Computed values

scalar-relativistic MP2 gives an isolated pair of neutral Ti and As atoms (lowest electronic state found, relative to the separate atoms) (remark: not checked against measurements) a pair interaction energy at an interatomic distance of 0.6 Å of 686.4 eV, a pair interaction energy at an interatomic distance of 0.7 Å of 414.3 eV, a pair interaction energy at an interatomic distance of 0.8 Å of 263.2 eV, a pair interaction energy at an interatomic distance of 0.9 Å of 168.6 eV, a pair interaction energy at an interatomic distance of 1 Å of 107.6 eV and a pair interaction energy at an interatomic distance of 1.1 Å of 68.42 eV.